Crystal, Symmetry, Theory, Result
CaRh4In, F-43m, r²SCAN, V/N 16.9 Å3/atom
RbAg2CeCl8, P-1, HSE06, highest Ag on-site moment magnitude within atom-centered spheres 0.16 μ_B
Ti4CrMn5, P4/mmm, r²SCAN with spin–orbit coupling, spin magnetisation 0.34 T
TlCo(SO4)2, C2/m, r²SCAN+U, electric field gradient V_zz at Tl -6.09 ×10²¹ V/m²; Tl quadrupolar asymmetry parameter η_Q 0.59; electric field gradient V_zz at Co -17.4 ×10²¹ V/m²; Co quadrupolar asymmetry parameter η_Q 0.87; Co quadrupolar coupling magnitude 177 MHz; highest NQR transition frequency for Co 34.9 MHz
La3Ni4Cu2, C2/m, r²SCAN, "real part of the relative permittivity at 633 nm 0.06; optical dielectric constant (imaginary part, 633 nm) 20"
LaSn2Bi, P4/mmm, r²SCAN+rVV10, L* 85; colour parameter a* 1; b* value 2; C* 2
NiPd14Pt, Amm2, r²SCAN, Ni spin moment magnitude (with SOC) 1.26 μ_B; Pd spin moment magnitude (with SOC) 0.37 μ_B; Pt spin moment magnitude (with SOC) 0.43 μ_B; spin contribution to the total magnetic moment with SOC 6.48 μB per formula unit
Ag2Br2F, Pnma, r²SCAN, formation energy per atom -0.67 eV atom⁻¹